MACE-MPA-0 (machine-learned potential) run on monoclinic C₆Si₅Sn [Pm, no. 6] finished: mean atomic volume = 11.4 Å^3/atom
r²SCAN run on monoclinic Ge₂S₂Sb₂Te₃ [Cm, no. 8], P = 4 GPa finished: mean atomic volume = 26.3 Å^3/atom